Calculated properties

single Pb atom on Se-deficient freestanding monolayer 1T-PtSe$_2$, one Se atom removed from the top surface
functional: rev-vdW-DF2 on r2SCAN+rVV10 geometries
remark: the same calculation in r2SCAN+rVV10 missed its lab check; may not be converged
E$_{sheet}$ + E$_{free}$ atom − E$_{sheet}$+atom at the most stable site: 3.67 eV
energy of the transition state for crossing the sheet, with the free atom as zero: -1.03 eV
energy relative to an adatom on the pristine sheet at its deepest site: -2.01 eV
energy change from an adatom on the pristine sheet to the transition state for crossing the sheet: 0.63 eV

Ir [Fm-3m], O-S pair (both atoms off-center substitutionals on Ir sites), 108-site supercell, 2.82 Å apart, on lattice sites 2.72 Å apart, sharing no host neighbours, O beside 3 Ir, S beside 4 Ir
functional: RPBE on rescaled r2SCAN geometries
remark: the same calculation in r2SCAN missed its lab check on indium's pairs in Cu and Ag; may include binding to the vacancies beside the guests
E$_b$ (positive if bound): 0.790 eV